Computed values

With r²SCAN + spin-orbit coupling + Boltzmann transport with a constant mean free path, we obtain for TaIrSi (space group Pnma) (r2SCAN structure, axes b < a < c) (remark: the same calculation in r2SCAN missed its lab check) an apparent carrier density from the size of the mean Hall coefficient at 295 K of 1.45 ×10²² cm⁻³ and a Hall mobility at 295 K per nm of mean free path of 0.813 cm²/(V s).